Calculated properties

| Formula | Functional | Valence offset (film less substrate) [eV] | Conduction offset (film less substrate) [eV] |
|---|---|---|---|
| MgO(100) [Fm-3m]/CaMg2As2(10-11) [P-3m1] interface | r2SCAN+rVV10 with HSE06 band edges | -3.16 | 1.69 |